Simulation summary

At the r²SCAN level, Ca4Zr4Ge7SiO28 [P1] shows a net moment of 0.00 μB/atom.

According to r²SCAN+U+rVV10, monoclinic PdV2O6 (palladium vanadium oxide) [C2/c] has a net moment of 0.00 μB/atom.

At the PBEsol level, NbSi [Cmcm] shows a net moment of 0.00 μB/atom.

According to r²SCAN, Ag16Hg7Ge8NbO32 [P1] has a net moment of 0.00 μB/atom.

At the optB86b-vdW level, orthorhombic ordered Sn0.5Ge0.5Se [Pmc21] shows a net moment of 0.00 μB/atom.

At the r²SCANh level, orthorhombic AgSbSe [Pnma] shows a net moment of 0.00 μB/atom.

At the r²SCAN+rVV10 level, InSn2S4 [Cmmm] shows a net moment of 0.00 μB/atom.

At the r²SCAN level, orthorhombic Na2ZnTe2 (sodium zinc telluride) [Ibam] shows a net moment of 0.00 μB/atom.

At the HSE06 level, zircon-type dysprosium chromate(V) (remark: 4f moments left out) shows a net moment of 0.17 μB/atom.

According to r²SCAN, Cu4AgZn5 [P4/mmm] has a net moment of 0.00 μB/atom.

According to PBEsol, orthorhombic BaLa2Ru intermetallic [Pmmn] has a net moment of 0.00 μB/atom.

At the r²SCAN level, SrCaAg [C2/m] shows a net moment of 0.00 μB/atom.

According to r²SCAN, double perovskite Ca2NbO6Sc has a net moment of 0.00 μB/atom.

At the r²SCAN level, tetragonal Ta2Ni3 intermetallic [P4/nmm] shows a net moment of 0.00 μB/atom.

At the HSE06 level, orthorhombic silver(I) sulfide (Ag2S) [Cmcm] shows a net moment of 0.00 μB/atom.

According to r²SCANh, tetragonal Cu4TiS4 (copper titanium sulfide) [I-42m] has a net moment of 0.00 μB/atom.

At the r²SCAN level, orthorhombic ThTa2O7 (thorium tantalum oxide) [Imma] shows a net moment of 0.00 μB/atom.

According to HSE06, trigonal CCa2F2N2 [P-3m1] has a net moment of 0.00 μB/atom.

According to r²SCAN, YMgAl [P-62m] has a net moment of 0.00 μB/atom.

According to HSE06, monoclinic LiAg3Pt2O6 (lithium silver platinum oxide) [C2/m] has a net moment of 0.00 μB/atom.

According to r²SCAN, hexagonal OsCu72Si23 (osmium copper silicide) [P-6m2] has a net moment of 0.00 μB/atom.

At the HSE06 level, Ca8CoMn8Si7O32 [Cm] (remark: the magnetic order is undecided) shows a net moment of 0.27 μB/atom.

According to r²SCAN, trigonal GeK16Na16O48Te15 [P3] has a net moment of 0.00 μB/atom.

At the r²SCAN level, TiNiSi-type RuScSi shows a net moment of 0.00 μB/atom.